CuAu8Zn2 (C2/m) by r2SCAN -> shear elastic modulus 20.9 GPa, Young's modulus E 59.8 GPa, Poisson's ratio 0.43, density ρ 16.3 g/cc, modulus of hydrostatic compression 143 GPa, universal elastic anisotropy (A_U) 2.3
copper(II) tantalate (CuTa2O6) (No. 2) by r2SCAN -> shear elastic modulus 58.2 GPa, Young's modulus E 149 GPa, Poisson's ratio 0.28, density ρ 7.75 g/cc, modulus of hydrostatic compression 96.2 GPa, universal elastic anisotropy (A_U) 1.5
Ga4PdIr3Ca2 (No. 115) by r2SCAN -> shear elastic modulus 33.1 GPa, Young's modulus E 91.4 GPa, Poisson's ratio 0.38, density ρ 9.50 g/cc, modulus of hydrostatic compression 124 GPa, universal elastic anisotropy (A_U) 0.24
Sc4SiTe3 (No. 13) by r2SCAN -> shear elastic modulus 40.7 GPa, Young's modulus E 101 GPa, Poisson's ratio 0.25, density ρ 5.02 g/cc, modulus of hydrostatic compression 66.7 GPa, universal elastic anisotropy (A_U) 0.36
Sn4Au2Ni (No. 12) by r2SCAN -> shear elastic modulus 33.3 GPa, Young's modulus E 88.2 GPa, Poisson's ratio 0.33, density ρ 10.1 g/cc, modulus of hydrostatic compression 84.0 GPa, universal elastic anisotropy (A_U) 2.0
InPt4Ca2Si3 (No. 115) by r2SCAN -> shear elastic modulus 30.7 GPa, Young's modulus E 85.3 GPa, Poisson's ratio 0.39, density ρ 9.53 g/cc, modulus of hydrostatic compression 125 GPa, universal elastic anisotropy (A_U) 1.5
Ag5YLa4 (No. 123) by r2SCAN -> shear elastic modulus 19.4 GPa, Young's modulus E 52.2 GPa, Poisson's ratio 0.35, density ρ 7.29 g/cc, modulus of hydrostatic compression 57.4 GPa, universal elastic anisotropy (A_U) 0.35
Ga2ZnCu2Pt2 (No. 12) by r2SCAN -> shear elastic modulus 50.0 GPa, Young's modulus E 136 GPa, Poisson's ratio 0.36, density ρ 12.4 g/cc, modulus of hydrostatic compression 157 GPa, universal elastic anisotropy (A_U) 0.95
MoNbAgO6 (No. 163) by r2SCAN -> shear elastic modulus 27.3 GPa, Young's modulus E 74.0 GPa, Poisson's ratio 0.35, density ρ 5.61 g/cc, modulus of hydrostatic compression 64.1 GPa, universal elastic anisotropy (A_U) 2.5
SnInTi4C2 (No. 187) by r2SCAN -> shear elastic modulus 104 GPa, Young's modulus E 251 GPa, Poisson's ratio 0.21, density ρ 6.24 g/cc, modulus of hydrostatic compression 141 GPa, universal elastic anisotropy (A_U) 0.02
AgPt3Pd2 (No. 164) by r2SCAN -> shear elastic modulus 61.4 GPa, Young's modulus E 168 GPa, Poisson's ratio 0.37, density ρ 16.3 g/cc, modulus of hydrostatic compression 208 GPa, universal elastic anisotropy (A_U) 1.0
Nb6Mo2Ga (P-3m1) by r2SCAN -> shear elastic modulus 62.7 GPa, Young's modulus E 170 GPa, Poisson's ratio 0.35, density ρ 8.84 g/cc, modulus of hydrostatic compression 194 GPa, universal elastic anisotropy (A_U) 0.06
Zn7Ag2Ca3 (No. 166) by r2SCAN -> shear elastic modulus 29.5 GPa, Young's modulus E 76.8 GPa, Poisson's ratio 0.30, density ρ 5.80 g/cc, modulus of hydrostatic compression 63.6 GPa, universal elastic anisotropy (A_U) 0.25
Au4Ag (No. 87) by r2SCAN -> shear elastic modulus 23.9 GPa, Young's modulus E 67.8 GPa, Poisson's ratio 0.42, density ρ 17 g/cc, modulus of hydrostatic compression 143 GPa, universal elastic anisotropy (A_U) 0.94
MnFeF5·2H2O (No. 74) by r2SCAN+U -> shear elastic modulus 29.0 GPa, Young's modulus E 74.3 GPa, Poisson's ratio 0.28, density ρ 2.92 g/cc, modulus of hydrostatic compression 53.7 GPa, universal elastic anisotropy (A_U) 0.46
Al11W4 (No. 2) by r2SCAN -> shear elastic modulus 81.6 GPa, Young's modulus E 205 GPa, Poisson's ratio 0.26, density ρ 7.26 g/cc, modulus of hydrostatic compression 140 GPa, universal elastic anisotropy (A_U) 1.1
CaBa3Te2O9 (No. 164) by r2SCAN -> shear elastic modulus 67.5 GPa, Young's modulus E 170 GPa, Poisson's ratio 0.26, density ρ 6.14 g/cc, modulus of hydrostatic compression 116 GPa, universal elastic anisotropy (A_U) 0.09
La3Au4Al4 (Immm) by r2SCAN -> shear elastic modulus 31.4 GPa, Young's modulus E 84.3 GPa, Poisson's ratio 0.34, density ρ 8.61 g/cc, modulus of hydrostatic compression 88.2 GPa, universal elastic anisotropy (A_U) 0.13
InPt3Sc2 (No. 164) by r2SCAN -> shear elastic modulus 34.4 GPa, Young's modulus E 95.8 GPa, Poisson's ratio 0.40, density ρ 12.4 g/cc, modulus of hydrostatic compression 152 GPa, universal elastic anisotropy (A_U) 3.5
Hf3Zr2Ni2 (C2/m) by r2SCAN -> shear elastic modulus 44.5 GPa, Young's modulus E 119 GPa, Poisson's ratio 0.34, density ρ 10.3 g/cc, modulus of hydrostatic compression 123 GPa, universal elastic anisotropy (A_U) 0.13
Al2Cu3Zr (No. 191) by r2SCAN -> shear elastic modulus 82.9 GPa, Young's modulus E 206 GPa, Poisson's ratio 0.24, density ρ 6.34 g/cc, modulus of hydrostatic compression 134 GPa, universal elastic anisotropy (A_U) 0.06
ScLaSe2 (No. 166) by r2SCAN -> shear elastic modulus 36.9 GPa, Young's modulus E 95.7 GPa, Poisson's ratio 0.30, density ρ 5.88 g/cc, modulus of hydrostatic compression 78.6 GPa, universal elastic anisotropy (A_U) 2.9
FeCoSr2O6 (No. 139) by r2SCAN+U -> shear elastic modulus 89.1 GPa, Young's modulus E 221 GPa, Poisson's ratio 0.24, density ρ 5.62 g/cc, modulus of hydrostatic compression 142 GPa, universal elastic anisotropy (A_U) 0.02
osmium oxide tetrafluoride (OsOF4) (No. 14) by r2SCAN+rVV10 -> shear elastic modulus 11.5 GPa, Young's modulus E 28.9 GPa, Poisson's ratio 0.25, density ρ 5.90 g/cc, modulus of hydrostatic compression 17.9 GPa, universal elastic anisotropy (A_U) 1.2